We ran rev-vdW-DF2//r²SCAN+rVV10 on the reaction C2H3O2* + H* → AcOH at a full inhibitor layer of acetic acid (bound by AcOH + OH* → C2H3O2* + H2O; 3.4 per nm²) on non-crystalline SiO₂ with 4.1 surface OH groups per square nanometer (simulation cell cross-section 1.45 nm²) (remark: r2SCAN+rVV10 missed its lab check on layers' densities and losses; one patch of a glass that a learned potential made; the slab has a lower form) and found that its reaction barrier is 1.37 eV, its heat of reaction at the DFT energy level (ΔE), to adsorbed products is 0.70 eV, its reaction energy with products at infinite separation is 1.41 eV and its desorption energy of the gaseous by-product is 0.72 eV.
When the reaction Cl* + H* → HCl(g) (recombinative desorption) at the two atoms of the upper terrace's last dimer (Si-Cl and Si-H) on otherwise H-covered Si(001)-2×1 with rebonded SB steps (4.73 nm² cell) is calculated with rev-vdW-DF2//r²SCAN+rVV10 (remark: r2SCAN+rVV10 missed its lab check on barriers; a bare dimer is flat rather than buckled in some state), the activation energy Ea is 2.47 eV, the reverse reaction barrier relative to the adsorbed product state is 0.01 eV and the maximum uphill energy along the full pathway through desorption, from any state to any later one is 2.74 eV.
When the etch step (*Ge)2(*SiH)GeH + H2O(g) → (*Ge)(*SiH)GeH(OH) + *GeH (H2O breaking the Ge-Ge back bond) on Si₀.₅Ge₀.₅(100)-2×1 capped with one H per dimer atom (1.22 nm^2 surface supercell) is calculated with r²SCAN+rVV10 (remark: this method missed its lab check on barriers; one random arrangement of the alloy), the activation barrier relative to the adsorbed state is 1.67 eV, the TS energy relative to separated reactants is 1.42 eV, the reverse activation energy is 0.74 eV and the effective activation energy Ea,eff (largest uphill climb from any state to a later one) is 1.67 eV.